We ran EV93 on ordered Hf0.25Zr0.5Ti0.25N(11-20) surface [P-6m2, #187] (7.7 Å slab) and found that its density of states within about 0.2 eV of the Fermi energy is 0.492 states/eV per atom.
When the (110) surface of Sc2CuS [Cmcm] (10.5 Å film) is calculated with HSEsol, the density of states within about 0.2 eV of the Fermi energy is 0.483 states/eV per atom.
We ran r²SCAN+rVV10 on ordered Sr0.5Ca2.5Zn2(101) surface [P4/mmm, #123] (10.8 Å slab) (remark: doubtful) and found that its density of states within about 0.2 eV of the Fermi energy is 0.862 states/eV per atom.
We ran DFT-HSE06 on hcp Ca(0001) surface [P63/mmc, #194] (16.0 Å slab) and found that its density of states within about 0.2 eV of the Fermi energy is 1.004 states/eV per atom.
When the (110) surface of Nb3Ni2 [I4/mmm] (6.8 Å film) is calculated with DFT-HSE06, the density of states within about 0.2 eV of the Fermi energy is 0.839 states/eV per atom.
We ran DFT-PBEsol on Fe4Pt3Ni(110) surface [P4/mmm, #123] (7.5 Å slab) and found that its density of states within about 0.2 eV of the Fermi energy is 1.087 states/eV per atom, its DOS spin polarization near EF is -52.19 % and its maximum local spin moment is 3.129 μ_B.
We ran DFT-PBEsol on SrAgIn2(11-20) surface [R-3m, #166] (4.7 Å slab) and found that its density of states within about 0.2 eV of the Fermi energy is 0.930 states/eV per atom.
When a (0001)-oriented film of Mg2Sc3Pd4 (roughly 9 angstroms thick, using the ordered phase's crystallographic axes, outermost scandium atoms replaced by hafnium) is calculated with SOGGA, the density of states within about 0.2 eV of the Fermi energy is 0.821 states/eV per atom.
When the (100) surface of Rh2InP [Pmmn] (7.1 Å film) is calculated with DFT-HSE06, the density of states within about 0.2 eV of the Fermi energy is 0.271 states/eV per atom.
When Zr2CrN3(010) surface [Immm, #71] (6.7 Å slab) is calculated with DFT-HSE06, the density of states within about 0.2 eV of the Fermi energy is 0.145 states/eV per atom, the DOS spin polarization near EF is -16.07 % and the maximum local spin moment is 3.054 μ_B.
We ran BEEF-vdW on an atomically thin sheet of NbW2S4Te2 [Cm, #8] (layer count 2) and found that its density of states within about 0.2 eV of the Fermi energy is 0.404 states/eV per atom.
When BaLa2Co(10-10) surface [P-3m1, #164] (10.5 Å slab) is calculated with DFT-r2SCAN, the density of states within about 0.2 eV of the Fermi energy is 1.131 states/eV per atom.
We ran DFT-PBEsol on TmCo2Ge2(100) surface [I4/mmm, #139] (3.9 Å slab) (remark: doubtful) and found that its density of states within about 0.2 eV of the Fermi energy is 2.593 states/eV per atom.
We ran DFT-PBEsol on Nb4Ru5Ir(001) surface [P-1, #2] (12.2 Å slab) and found that its density of states within about 0.2 eV of the Fermi energy is 0.869 states/eV per atom.
We ran DFT-PBEsol on TiTaCu(100) surface [P4/nmm, #129] (9.5 Å slab) and found that its density of states within about 0.2 eV of the Fermi energy is 1.011 states/eV per atom.
When Hf2TiN [Immm, #71] is calculated with r²SCAN+SOC, the density of states within about 0.2 eV of the Fermi energy is 0.501 states/eV per atom and the average vF is 3.685 10⁵ m/s.
When BaPtGa3(100) surface [I4mm, #107] (6.7 Å slab) is calculated with optB88-vdW, the density of states within about 0.2 eV of the Fermi energy is 0.657 states/eV per atom.
We ran OFR2 on HfZrSn [P4/nmm, #129] and found that its density of states within about 0.2 eV of the Fermi energy is 0.743 states/eV per atom.
When the (100) surface of Ta4Mo3 [C2/m] (10.1 Å film) is calculated with DFT-PBEsol, the density of states within about 0.2 eV of the Fermi energy is 0.855 states/eV per atom.
We ran vdW-DF3-opt1 on the (110) surface of V3Ru2 [P4/mmm] (6.3 Å film) (remark: doubtful) and found that its density of states within about 0.2 eV of the Fermi energy is 1.175 states/eV per atom.
We ran r²SCAN+SOC on an atomically thin sheet of ordered Zr0.5Ti0.5SeTe [P2/m, #10] (layer count 3) and found that its density of states within about 0.2 eV of the Fermi energy is 0.229 states/eV per atom.
When LaYPdCu(110) surface [F-43m, #216] (5.0 Å slab) is calculated with HSEsol+SOC, the density of states within about 0.2 eV of the Fermi energy is 0.649 states/eV per atom.
When LaRhGa(100) surface [P4/nmm, #129] (10.7 Å slab) is calculated with DFT (LDA), the density of states within about 0.2 eV of the Fermi energy is 0.859 states/eV per atom.
We ran DFT-r2SCAN on HfZrBi(100) surface [I4mm, #107] (11.2 Å slab) and found that its density of states within about 0.2 eV of the Fermi energy is 0.874 states/eV per atom.